Simulation summary

According to r2SCAN meta-GGA, La2SeS (P4/mmm) has a DOS within ~0.4 eV of E_F of 0.572 states/eV per atom.

At the HSE06 hybrid DFT level, substitutional sulfur on the iodine site (S_I) in a sheet of CaTlTeI (sublattice concentration 1/9) shows a calculated maximum gap around the Fermi energy of 2.211 eV, a calculated energy of the lowest unoccupied state relative to the highest occupied state of 0.700 eV, a net spin magnetic moment per cell of 1 Bohr magnetons and a highest spin moment of any atom of 0.587 Bohr magnetons.

According to GAM, a neutral vacancy on the oxygen sublattice (V_O) (next to 2 Ga and 1 Ta) in GaTaO4 (Pnc2) (24-site supercell, all Δμ = 0 relative to the elemental phases) (remark: doubtful: it includes the strain energy of another functional's geometry) has a formation energy E_f of 4.35 eV.

According to r2SCAN+rVV10, a sheet of RhMnSe4 (P2/m) (number of layers: 1) has a formation energy per atom of -0.45 eV per atom.

At the sX-LDA level, the (100) surface of Sr2CeO4 (Pbam) (9.1 Å film) shows an E_vac − E_VBM of 6.07 eV.

According to DFT (PBEsol), BaZnGa (P63/mmc) has a DOS within ~0.4 eV of E_F of 0.853 states/eV per atom.

At the DFT (PBEsol) level, LaYCd6 (P4/mmm) shows a C33 of 83.09 GPa, a C44 of 35.23 GPa, a Hill-averaged Poisson ratio of 0.331, a longitudinal wave speed c_L in a polycrystal of 3.465 km s⁻¹, a polycrystalline transverse sound velocity of 1.742 km s⁻¹ and an elastic Debye temperature θ_D of 204.6 K.

At the r2SCAN meta-GGA level, Pb5SnS6 (P2/m) shows a min. internuclear distance of 2.934 Å.

According to r2SCAN+rVV10, the TiNi2CuAl2(010) surface (Amm2) (thickness t = 8.5 Å) has a DOS within ~0.2 eV of E_F of 0.600 states/eV per atom.

At the HSE06 hybrid DFT level, substitutional copper on the zinc site (Cu_Zn) (site 3 of 4) in Hg3Zn5Te8 (Cm) (sublattice concentration 1/10) shows a ΔE_sub of 1.31 eV.

At the TM level, CoFe (Pm-3m) shows a DOS within ~0.2 eV of E_F of 0.687 states/eV per atom, a Fermi-surface average of v_F of 3.807 10⁵ m/s, a spin polarization around the Fermi energy of -58.13 % and a highest spin moment of any atom of 2.776 Bohr magnetons. In experiments on it, the ordered moment is 2.8 μB (for Fe, ordered alloy, approximate, neutron diffraction and magnetization).

According to HISS, a (110) film of MnPtCuAl (about 11 Å thick, with In for the outermost Al) has a calculated energy band gap of 0.00 eV.